Calculations on the reaction O-AlMe(OiPr)* + NH3 → O-AlMe(NH2)* + iPrOH (co-reactant's ligand exchange; following O-H* + AlMe2(OiPr) → O-AlMe(OiPr)* + CH4; the grafted Al is bonded to one O and one OH of the surface) on SiO2(101) (α-cristobalite, 4.9 single silanols/nm²) (in-plane supercell area of 1.63 nm²) with r2SCAN+rVV10 (remark: not checked against measurements; includes a rearrangement of the surface) yield an E_ads before reaction (negative = bound) of -0.83 eV.
With r2SCAN on HSE06 geometries, we obtain for the Ti_Hf-Ba_Hf complex in baddeleyite-type hafnium oxide (charge -3, spin 1/2, about C1 symmetry, nucleus: Ti with 6 O at 1.83 to 2.24 Å, part of the defect and with the most spin) (remark: transition-metal guests' couplings missed their lab check; the orbital term is left out, and may be large; in a test radical the isotropic part was over 25% off the all-electron value) a dipolar hyperfine constant T for ⁴⁷Ti (A∥ = a_iso + 2T) of 16.2 MHz.